First-principles data

Formula  Space group  System  Functional  Result
Cd3BN3  P4/mmm  +1% uniaxial strain along [100]  WC  volume per atom 13 A^3/atom
BaMnSb2  I4/mmm  +1.2% biaxial strain in the (100) plane  GGA-PBEsol  net magnetic moment μ 0.0 μB per atom